Computed values

Hf3Ti2N5 (I4/mmm, no. 139), Ta-for-Hf substitution (Ta_Hf) (site 2 of 2), 1 in 15 | DFT-HSE06 | electronic DOS in a window of about ±0.4 eV centered on the Fermi energy 0.321 states/eV per atom
Ba2CN2Br2 (C2/m), (010) surface, 9.2 Å film | DFT-HSE06 | calculated lowest direct band-gap energy E_dir 4.068 eV
La2Pd3InSi4 (P-4m2, no. 115), neutral Si vacancy defect (Vac_Si) (site 3 of 3), 30-atom cell, from the pure elements | r2SCAN+SOC (remark: doubtful: it includes the strain energy of another functional's geometry) | E_f 1.26 eV
MgLaAgIn (F-43m), (110) surface, 7.7 Å film | r2SCAN+SOC | calculated E_gap 0.00 eV
TaZn3 (P63/mmc), (0001) surface, 20.0 Å film | vdW-DF3-opt1 | electron work function 4.46 eV
NbMo6 (R-3, no. 148), (10-10) face, 10.2 Å film | HSE12s | electronic DOS in a window of about ±0.2 eV centered on the Fermi energy 0.598 states/eV per atom
Mg2FeGa3 (P6_3/mmc, no. 194), neutral H at an interstitial site (H_i), 36-atom cell | DFT-r2SCAN | largest displacement of a host atom 0.162 Å
MgScCu2Ga2 (P-3m1), (11-20) surface, 4.2 Å film | DFT-HSE06 | calculated E_gap 0.00 eV